Calculated properties

PBE+D3(BJ) run on TaNbW2Se8 (space group #187), uniaxial strain ε = -0.5% along [11-20] finished: volume per atom = 20 Å^3/atom
GW (G₀W₀@PBE) run on InGa2N3 (space group #119), +2% biaxial strain parallel to (001) finished: calculated lowest direct bandgap = 1.349 eV
r2SCAN+rVV10 run on NbSnSSe3 (space group #156) finished: E_f = -0.6 eV/atom
DFT-PBEsol run on Li2InPTe (space group #123) finished: density = 4.500 g/cm3, average nearest-neighbor distance ⟨dNN⟩ = 2.588 Å, length of lattice vector a = 3.757 Å, c lattice constant = 7.512 Å, mean bond length between the In site and its 4 nearest neighbours = 2.656 Å